First-principles data

formula, system, theory, remark, result
amorphous In-Ga oxide (In:Ga = 1:5), "O atom (bonded to 3 Ga at 1.88 to 1.89 Å), defect-free, quenched sample 1", HSE06 on r2SCAN geometries, such values missed their lab check; a learned potential made the glass, C_Q(¹⁷O) 5.73 MHz
"Hf0.5Zr0.5O2:Eu (Pca2₁, 6.25% cation-site substitution, 1.56% of O sites vacant for charge balance)", "relaxed lattice parameters and positions (zero stress), one Hf15Zr15Eu2O63 SQS, no configurational averaging", HSE06, not checked against measurements, a-axis length 5.277 angstrom; lattice constant b 5.067 angstrom; c-axis lattice parameter 5.106 angstrom